r2SCAN shifted to the HSE06 gap run on YbBO3 in R-3c finished: static index of refraction (electronic only) = 1.73, ε_∞ = 2.99, index of refraction n for 589 nm light = 1.75, long-wavelength birefringence = 0.072, 589 nm birefringence = 0.078, Abbe's number = 52; vs experiment: YbBO3 (phase not stated): refractive index 1.812 (at 589 nm, middle principal value)
r²SCAN run on PuTcPH2 in Cmcm, No. 63 finished: electronic density of states N(E_F) with SO coupling = 0.65 per eV per atom
r2SCAN+U run on FeSnF6 in C2/m finished: per-atom electron population of the occupied F(2p) states = 5.7, occupied F 2p band center relative to the valence band maximum = -5.33 eV
r²SCAN run on Sc4NiGa in C2/c, No. 15 finished: density of electronic states at ε_F = 0.87 per eV per atom
r2SCAN+rVV10 run on NpSnCl6 in R-3 finished: nearest-neighbour Np–Cl distance = 2.61 Å, nearest-neighbour Sn–Cl distance = 2.82 Å
r²SCAN run on CoIr4Ga3 in I4/mmm, No. 139 finished: per-atom electron population of the occupied Co(3d) states = 7.6, centre of gravity of the occupied Co 3d states with respect to the Fermi energy = -2.16 eV, per-atom electron population of the occupied Ir(5d) states = 8.1, centre of gravity of the occupied Ir 5d states with respect to the Fermi energy = -3.28 eV, per-atom electron population of the occupied Ga(4s) states = 1.0, centre of gravity of the occupied Ga 4s states with respect to the Fermi energy = -8.39 eV
r²SCAN run on Ti3Mn8Al in P3m1, No. 156 finished: fractional change in magnetic moment per fractional change in volume = 2.08, inverse volume compressibility = 73.6 GPa
r²SCAN run on Nb2Ni3Se8 in Pbam finished: 44 component of the elastic stiffness tensor in Voigt notation = 16.5 GPa, 55 component of the elastic stiffness tensor in Voigt notation = 19.8 GPa, 66 component of the elastic stiffness tensor in Voigt notation = 31.0 GPa